Simulation summary

Formula	Space group	Case	Method	Remark	Result
ZrPd5Ga	P4/mmm	neutral V_Pd center (12-fold site), 28-atom host supercell	DFT (PBEsol)	-	density of states within about 0.4 eV of the Fermi level 0.202 states/eV per atom
Au3AgBi2In2	Pmmm	-	DFT (PBEsol)	-	density of states within about 0.4 eV of the Fermi level 0.404 states/eV per atom
AlNbRu<sub>2</sub>	Fm-3m, #225	Bi substituting for Al, on 1 of 8 sublattice sites	SCAN	-	density of states within about 0.4 eV of the Fermi level 0.619 states/eV per atom
BaOs4Sb12	Im-3	neutral Os vacancy, 34-atom cell	HSE12	-	density of states within about 0.4 eV of the Fermi level 0.248 states/eV per atom
Pt3Cu2Al10	C2/m	neutral Al_i center, 45-atom host supercell	SOGGA	-	density of states within about 0.4 eV of the Fermi level 0.330 states/eV per atom
ZrTa2Si2	P4/mbm	Hf_Zr center, 1 of 6 replaced	hybrid DFT (HSE06)	-	density of states within about 0.4 eV of the Fermi level 0.218 states/eV per atom
WMo2Al	P42/mmc	-	hybrid DFT (HSE06)	-	density of states within about 0.4 eV of the Fermi level 0.354 states/eV per atom
AuCuIn4	P4/mmm	neutral V_Cu center, 24-atom host supercell	hybrid DFT (HSE06)	-	density of states within about 0.4 eV of the Fermi level 0.305 states/eV per atom
TcF2Cl2	Cmmm	-	r2SCAN-L	-	density of states within about 0.4 eV of the Fermi level 0.905 states/eV per atom
ZrTi2Pt9	P4/mmm	-	DFT (PBEsol)	doubtful: the average over energy may be far from the value at the Fermi level itself, and can even change the other way	density of states within about 0.4 eV of the Fermi level 0.563 states/eV per atom
Ca3Cu4	R-3	neutral N_i center, 28-atom host supercell	hybrid DFT (HSE06)	-	density of states within about 0.4 eV of the Fermi level 0.350 states/eV per atom
Sc2Co3Si	P63/mmc	-	DFT (PBEsol)	-	density of states within about 0.4 eV of the Fermi level 0.975 states/eV per atom
RuO2	Pa-3	Br substituting for O, 1 in 16	hybrid DFT (HSE06)	-	density of states within about 0.4 eV of the Fermi level 0.250 states/eV per atom
Ba3SrIr8Cu2Sb6	Fmm2	-	DFT (r2SCAN)	-	density of states within about 0.4 eV of the Fermi level 0.543 states/eV per atom; energy of mixing from Sr2Ir4CuSb3 and Ba2Ir4CuSb3 in the P-4m2 structure 0.923 meV/atom
La2Pt3PdSn2	P3m1	neutral V_Pd center, 32-atom host supercell	rev-vdW-DF2	-	density of states within about 0.4 eV of the Fermi level 0.621 states/eV per atom
purple plague (AuAl2)	Fm-3m	Pb substituting for Al, 1 in 16	WC	-	density of states within about 0.4 eV of the Fermi level 0.282 states/eV per atom
PtPd3Cu3	R-3	neutral V_Pd center, 28-atom host supercell	DFT (PBEsol)	-	density of states within about 0.4 eV of the Fermi level 0.925 states/eV per atom
Zr2PdAu	P4/mmm	Hg substituting for Au, 1 in 8	SCAN+rVV10	-	density of states within about 0.4 eV of the Fermi level 0.946 states/eV per atom
SrPdNiZn	R3m	neutral Pd-on-Ni antisite, 32-atom cell	DFT (PBEsol)	-	density of states within about 0.4 eV of the Fermi level 0.489 states/eV per atom
MnFe2Ni	I4/mmm	neutral Fe vacancy, 36-atom cell	DFT (r2SCAN)	doubtful: it relaxed to a cell whose proportions differ from the given one's by over 8%	density of states within about 0.4 eV of the Fermi level 0.765 states/eV per atom; spin polarisation near the Fermi level -53.97 %; net spin moment of the cell 85.9 μB; largest spin moment on one atom 3.602 μB
Hf4S3Se3Te2	Cm	P_Se center (site 2 of 3), 1 of 6 replaced	DFT-LDA	-	density of states within about 0.4 eV of the Fermi level 0.206 states/eV per atom
TiAl3	I4/mmm	-	MS1	-	density of states within about 0.4 eV of the Fermi level 0.366 states/eV per atom
A15 Nb3Ge	Pm-3n	Li substituting for Ge, 25% Li	HISS	doubtful: the average over energy may be far from the value at the Fermi level itself, and can even change the other way	density of states within about 0.4 eV of the Fermi level 0.840 states/eV per atom
TiPd6In	P4/mmm	Mn_Ti center, 1 of 4 replaced	DFT (PBEsol)	-	density of states within about 0.4 eV of the Fermi level 0.644 states/eV per atom; spin polarisation near the Fermi level 6.75 %; net spin moment of the cell 4.096 μB; largest spin moment on one atom 3.899 μB
Hf4SiN2	Cmcm	In substituting for Si, 1 in 4	MS-B86bl	-	density of states within about 0.4 eV of the Fermi level 0.377 states/eV per atom
Hf2TiNi	P4/mmm	-	LAK	-	density of states within about 0.4 eV of the Fermi level 1.065 states/eV per atom
Nb2IrRh	P4/mmm	Hf substituting for Nb, 1 in 16	hybrid DFT (HSE06)	-	density of states within about 0.4 eV of the Fermi level 0.635 states/eV per atom
Ag2Cu3Al5	Cm	-	DFT (r2SCAN)	-	density of states within about 0.4 eV of the Fermi level 0.216 states/eV per atom
Ti2PBi	P63/mmc	-	DFT-LDA	-	density of states within about 0.4 eV of the Fermi level 0.567 states/eV per atom
Zr2Ru3PdSi3	Amm2	neutral V_Si center (next to 1 Pd, 6 Ru and 2 Zr), 36-atom host supercell	DFT (PBEsol)	-	density of states within about 0.4 eV of the Fermi level 0.559 states/eV per atom
Pd4CuIn	C2/m	neutral Cu-on-Pd antisite (next to 2 Cu, 3 In and 7 Pd), 36-atom cell	DFT (PBEsol)	-	density of states within about 0.4 eV of the Fermi level 0.524 states/eV per atom
ZrFeGa5	P4/mmm	neutral V_Ga center (12-fold site), 28-atom host supercell	r2SCAN+rVV10	-	density of states within about 0.4 eV of the Fermi level 0.402 states/eV per atom